Simulation summary

| Crystal | Space group | Case | Functional | Remark | Overall reaction energy per atom removed [eV] |
|---|---|---|---|---|---|
| chlorinated m-HfO₂(-111) with 9.2 Cl/nm² | - | reaction Hf* + 4 Cl* + 4 H2(g) → Hf vacancy + HfH4(g) + 4 HCl(g) at a top Hf atom (originally bonded to 4 O and 3 Cl), 1.31 nm² cell | ωB97M-V//r2SCAN+rVV10 | r2SCAN+rVV10 missed its lab check on which materials etch; includes the strain of a crowded layer; may include a rearrangement of the surface | 10.03 |
| SnF₄(001) | - | reaction Sn* + 4 F* + 2 CH4(g) → Sn vacancy + SnF2(CH3)2(g) + 2 HF(g) at a top Sn atom (originally bonded to 6 F), 1.65 nm² cell | rev-vdW-DF2//r2SCAN+rVV10 | r2SCAN+rVV10 missed its lab check on which materials etch | 4.18 |
| β-ZrF4(-111) | - | reaction Zr* + 4 F* + 2 Zn(C2H5)2(g) → Zr vacancy + ZrF2(C2H5)2(g) + 2 ZnF(C2H5)(g) at a top Zr atom (originally bonded to 6 F), 1.80 nm² cell | HSE06-D3(BJ)//r2SCAN+rVV10 | r2SCAN+rVV10 missed its lab check on which materials etch | 4.77 |
| Ru bulk crystal | P63/mmc | etch reaction Ru(s) + 2 HCl(g) + 3 CO(g) → RuCl2(CO)3(g) + H2(g) | rev-vdW-DF2//r2SCAN+rVV10 | only r2SCAN+rVV10 has a lab check's verdict | -2.23 |
| bare m-ZrO₂(-111) surface | - | reaction Zr* + 4 Hhfac(g) → Zr vacancy holding 4 H + Zr(hfac)4(g) at a top Zr atom (originally bonded to 6 O), 1.33 nm² cell | RPBE//r2SCAN+rVV10 | r2SCAN+rVV10 missed its lab check on which materials etch | -1.37 |
| fluorinated m-ZrO₂(-111), F areal density 18.0 × 10¹⁴ cm⁻² | - | reaction Zr* + 4 F* + HBr(g) → Zr vacancy + ZrF3Br(g) + HF(g) at a top Zr atom (originally bonded to already come out onto the surface, 6.4 Å from its site, and has 6 F), in a rebuilt form of the surface, 1.33 nm² cell | r2SCAN+rVV10 | this method missed its lab check on which materials etch; the surface has many rebuilt forms, and lower ones may exist; the surface is metastable, as it has a lower form | 2.71 |
| MgCl₂(10-14) | - | reaction Mg* + 2 Cl* + HBr(g) → Mg vacancy + MgClBr(g) + HCl(g) at a top Mg atom (originally bonded to 5 Cl), 1.56 nm² cell | r2SCAN+rVV10 | this method missed its lab check on which materials etch | 3.29 |
| NiCl₂(10-14) | - | reaction Ni* + 2 Cl* + PEt3(g) → Ni vacancy + NiCl2(PEt3)(g) at a top Ni atom (originally bonded to 5 Cl), 1.44 nm² cell | r2SCAN+rVV10 | not checked against measurements; a structure isn't fully relaxed; another spin state is close in energy | 1.58 |
| wurtzite-type ZnO(10-10), clean surface | - | reaction Zn* + 2 HCl(g) + 2 THF(g) → Zn vacancy holding 2 H + ZnCl2(THF)2(g) at a top Zn atom (originally bonded to 3 O), 1.34 nm² cell | rev-vdW-DF2//r2SCAN+rVV10 | not checked against measurements | -2.61 |
| amorphous Al2O3 with 7.2 F per nm² | - | reaction Al* + 3 F* + 2 CH4(g) → Al vacancy + AlF(CH3)2(g) + 2 HF(g) at a top Al atom (originally bonded to 2 O and 2 F), 1.11 nm² cell | r2SCAN+rVV10 | this method missed its lab check on which materials etch; one patch of a glass that a learned potential made; the surface is metastable, as it has a lower form | 7.12 |
| LaCl₃ bulk phase | P63/m | etch reaction LaCl3(s) + Hhfac(g) → LaCl2(hfac)(g) + HCl(g) | RPBE//r2SCAN+rVV10 | only r2SCAN+rVV10 has a lab check's verdict | 1.08 |
| bulk ZrF4 | C2/c | etch reaction ZrF4(s) + 4 C2H6(g) → Zr(C2H5)4(g) + 4 HF(g) | HSE06-D3(BJ)//r2SCAN+rVV10 | only r2SCAN+rVV10 has a lab check's verdict | 12.13 |